Crystal; Method; Fermi energy εF at a temperature of 300 K [eV]; Acceptor ionisation energy [eV]
cubic GaN:Mg (N_Mg = 10^16 cm⁻³, T_growth = 750 °C, anion share = 0.8); r2SCAN; 0.239; 0.127